DFT results

Calculations on a substitutional tungsten impurity at the hafnium site (W_Hf) in o-hafnia (space group Pca2₁) (spin magnetic moments of 0 and 1 μB in charge states -4 and -5, respectively) with HISS (remark: one charge is never the lowest (negative U); an unsure charge correction; such barriers missed their lab check, and real ones can be far lower) yield a ΔE_b for electron capture, q = -4 (classical, from potential energy curves along the configuration coordinate) of 0.08 eV and a Marcus barrier for conduction-band electron capture by the -4 charge state of 0.09 eV. Calculations on H₃PO₄-mediated Sc–N bond scission in the ScN model cluster ScF₂(H₂O)-NHSc(OH)₂(H₂O) in water (with 3 extra explicit water molecules and 1 M etchant, route where the new group first attaches to the metal) with B3LYP-D4/C-PCM (remark: this method missed its lab check; the metal has fewer neighbors than in many solids, so may react far more easily than its film; the metal may hold too few waters; ωB97M-V's barriers on metals are below measured ones; forms with a further bridge, which can be much lower, were left out) yield a Gibbs free energy rise ΔG (25 °C, between the two barrier-defining points of ωB97M-V) of 57.1 kJ mol⁻¹. With RPBE//r2SCAN+rVV10, we obtain for a rearranged form of fluorinated α-Al2O3(1-102), with terminal F and bridging F, after replacing 1.6 O per nm² by 2 F each (1.22 nm^2 surface supercell) (remark: a rebuilt layer, which a real surface needn't reach) an E_vac(modified) − E_vac(unmodified), each relative to the potential deep in the slab of 1.05 eV. With r2SCAN-D4//ωB97X-D3(BJ), we obtain for the reactant complex of the gas-phase ligand exchange NbH3Cp2 + AlCl3 → NbH2Cp2Cl + AlHCl2 (singlet) (remark: not checked against measurements) a relative enthalpy at 298 K (vs. separated reactants) of -125.3 kJ mol⁻¹.